Simulation summary

| crystal | system | theory | remark | O 1s BE shift (reference: mean peak position inside the amorphous InGaZn$_4$O$_7$, defect absent) [eV] |
|---|---|---|---|---|
| amorphous InGaZn$_4$O$_7$ capped with amorphous Al$_2$O$_3$ | O atom (bonded to 1 O at 1.46 Å, 1 Zn at 2.02 Å and 1 In at 2.17 Å; bonded to the added O; 0.6 Å into the amorphous InGaZn4O7 from the interface) at interstitial O (charge 0; 0.3 Å into the amorphous Al2O3 from the interface) in a stack | HSE06 ΔSCF | atoms' shifts narrowly missed their lab check; one small model of the interface | 2.35 |